First-principles data

Within r²SCAN, Au4Mg3In5 (No. 215) is found to have a volume of 23 Å³/atom. TaW2Mo (C2/m) was studied in GGA-PBEsol, where its bulk modulus equals 285 GPa. FeCo2Sb (No. 139) was studied in GGA-PBEsol, where its volume equals 13 Å³/atom. Y2Zr2PbSb (No. 74) was studied in GGA-PBEsol, where its density of states within about 0.4 eV of the Fermi level equals 0.839 states/eV per atom and its highest zone-centre vibration of the computed cell equals 221.9 cm⁻¹.